{"compound": "α-GeSe", "space_group": "Pnma", "system": "interstitial Li", "method": "DD-RSH-CAM", "d_NN(Li–Se) at q = +1 [angstrom]": 2.44}